* Ti3CoIr2Al6 [Cmmm, No. 65], 20 GPa: rev-vdW-DF2 density of states N(E) averaged over approximately EF ± 0.4 eV 0.588 states/eV per atom
* LaSnN [P4/nmm, No. 129], in the LaSnO lattice: r2SCAN meta-GGA density of states N(E) averaged over approximately EF ± 0.2 eV 0.864 states/eV per atom, Drude plasma energy ħω_p averaged over directions 4.035 eV, Drude plasma frequency for light polarized in the basal plane 4.811 eV, mean ρ0 × λ over crystal directions 14.02 10⁻¹⁶ Ω m², basal-plane resistivity scaling figure of merit (ρ0λ) 10.11 10⁻¹⁶ Ω m²
* Nb3SnS7Se [P3m1]: r2SCAN+D3(BJ) volume 20.6 Å^3/atom
* Ag2ZrCl6 [R-3, No. 148], biaxially strained by +2% in the (0001) plane, cell otherwise fixed: HSE06+D3(BJ) theoretical smallest direct gap 4.244 eV, E_strain 2.946 meV/atom, average in-plane stress (tensile positive) 0.927 GPa
* ordered Na0.8K0.2I [Immm, No. 71]: r2SCAN meta-GGA softest optical mode frequency at q = 0 (negative if unstable) 32.60 cm^-1
* As2OSeS [P1, No. 1]: r2SCAN+D3(BJ) (remark: doubtful: the cells may differ in a second way, such as a distortion that only some of them made, so their differences needn't come from the stated change) volume 21.8 Å^3/atom
* BeZn2O3 [Cmc21]: r2SCAN meta-GGA highest zone-center phonon frequency of the computed cell 735.1 cm^-1, E_mix (ref. BeO and ZnO, both P63mc) 20.77 meV/atom
* Ti2Zn [P-62m, No. 189]: DFT (PBEsol) (remark: without LO-TO splitting) maximum zone-center phonon frequency (no LO-TO splitting) 321 cm^-1
* In2Ga2Se2STe [Cm, No. 8]: r2SCAN+D3(BJ) electron effective mass 0.16 m0
* AgCuAl2 [Cmme, No. 67]: HSE06 hybrid DFT (remark: doubtful: it includes the strain energy of another functional's geometry) formation energy -0.03 eV per atom
* Ni4Ag [R-3m, No. 166]: HISS theoretical bandgap 0.00 eV
* Ba4Pd2CuAuP4 [Imm2, No. 44]: r2SCAN meta-GGA density of states N(E) averaged over approximately EF ± 0.4 eV 0.280 states/eV per atom, highest zone-center phonon frequency of the computed cell 281.1 cm^-1, E_mix (ref. Ba2PdCuP2 and Ba2PdAuP2, both P-6m2) -1.723 meV/atom
* KTlSe3 [Cmc21, No. 36]: DFT (PBEsol) (remark: doubtful: the gap is so narrow that the bands may be inverted) harmonic mean of the directional hole effective masses 0.649 m0
* YCoBN [P4/nmm]: r2SCAN meta-GGA density of states N(E) averaged over approximately EF ± 0.2 eV 0.245 states/eV per atom
* MgCdHg2S4 [Cm]: DFT (PBEsol) formation energy -0.61 eV per atom
* Na2SrSnBr6 [R3, No. 146]: DFT (PBEsol) static k value 9.7